Calculated properties

| Formula | Symmetry | Functional | Remark | Result |
|---|---|---|---|---|
| V$_{4}$CsS$_{8}$ | C2 | r²SCAN | with most of the surface rearranged | elongation of the equilibrium shape 1.11 |
| AgSrSF | P4/nmm | r2SCAN+rVV10 | - | surface energy of the lowest termination of (001) 1.085 J/m² |
| ordered AuAlTe$_{1.5}$Se$_{0.5}$ | C2 | HSE06 with spin-orbit coupling where it matters, averaged at 300 K, over all directions | - | mean hole mass in HSE06 0.36 mₑ |
| GaBF$_{4}$ | I$\bar{4}$2m | r2SCAN+rVV10 | - | density 2.92 g/cm³; energy above competing phases 43 meV/atom; cohesive energy 4.73 eV/atom |